compound & symmetry & functional & quadrupole coupling size (Br) [MHz] & highest NQR line (Br) [MHz] \\
\hline
potassium silver titanium bromide (KAgTiBr₆) & P3̄1c, #163 & r2SCAN+rVV10 & 136 & 69.4 \\